Computed values

hexagonal MoVS4 (P-6m2, hexagonal), neutral missing vanadium atom, 24-atom cell by PBE+D3(BJ) → electronic DOS in a window of about ±0.4 eV centered on the Fermi energy 0.298 states/eV per atom
tetragonal WRuN (P4/nmm, tetragonal), neutral missing tungsten atom, 24-atom cell by PBEsol → electronic DOS in a window of about ±0.4 eV centered on the Fermi energy 0.523 states/eV per atom
orthorhombic NbIrSi (Pnma, orthorhombic) by PBEsol → electronic DOS in a window of about ±0.4 eV centered on the Fermi energy 0.392 states/eV per atom
hexagonal Nb3AlC2 (P63/mmc, hexagonal), neutral missing niobium atom (3-fold site), 48-atom cell by PBEsol → electronic DOS in a window of about ±0.4 eV centered on the Fermi energy 0.305 states/eV per atom
rhombohedral GaBSb2 (R3m, rhombohedral) by r²SCAN → electronic DOS in a window of about ±0.4 eV centered on the Fermi energy 0.063 states/eV per atom
cubic CdSe (Fm-3m, cubic) by revPBE (remark: doubtful) → electronic DOS in a window of about ±0.4 eV centered on the Fermi energy 0.162 states/eV per atom
hexagonal NbVN2 (P-6, hexagonal) by PBE → electronic DOS in a window of about ±0.4 eV centered on the Fermi energy 0.237 states/eV per atom
orthorhombic ZrTi3N4 (Cmmm, orthorhombic) by r²SCAN → electronic DOS in a window of about ±0.4 eV centered on the Fermi energy 0.411 states/eV per atom
trigonal SnSi2Ge3 (P3m1, trigonal), germanium-site phosphorus (next to 3 Si and 1 Sn), 8.33% P by LDA (remark: doubtful: the average over energy may be far from the value at the Fermi level itself, and can even change the other way) → electronic DOS in a window of about ±0.4 eV centered on the Fermi energy 0.154 states/eV per atom
Hf2ZrC3 (P-3m1), neutral Zr vacancy, 24-atom cell by PBEsol → electronic DOS in a window of about ±0.4 eV centered on the Fermi energy 0.298 states/eV per atom
orthorhombic ThMnSe3 (Cmcm, orthorhombic), selenium-site phosphorus (5-fold site), 16.7% P by optB88-vdW (remark: not the ground state) → electronic DOS in a window of about ±0.4 eV centered on the Fermi energy 0.481 states/eV per atom, DOS spin polarization near EF -15.58 %, total spin magnetic moment of the cell 6.28 μB, largest local magnetic moment (spin contribution) 3.672 μB
orthorhombic Ti2HfCN2 (Imm2, orthorhombic), titanium-site iron (site 2 of 2), 1 in 10 by PBEsol → electronic DOS in a window of about ±0.4 eV centered on the Fermi energy 0.357 states/eV per atom, DOS spin polarization near EF -1.81 %, total spin magnetic moment of the cell 3.302 μB, largest local magnetic moment (spin contribution) 2.759 μB